DFT results

When a (110)-oriented surface of K₂NiO₂ (potassium nickel oxide) in I4/mmm, no. 139 (5.5 Å thick) is calculated with r2SCAN, the largest spin moment on one atom is 1.333 μB.

We ran HISS on the (11-20) surface of RbMgCrBr6 in P312 (10.0 Å film) and found that its largest spin moment on one atom is 3.051 μB.

We ran TASK on a mercury substitutional on indium (Hg(In)) (4-fold site) in In₃AlSe₆ (indium aluminum selenide) in Cm, no. 8 (substitution level 1/12) and found that its largest spin moment on one atom is 0.138 μB.

We ran r2SCAN on Ti₄MnAu₃ intermetallic in P4/mmm, no. 123 (remark: doubtful) and found that its largest spin moment on one atom is 0.887 μB.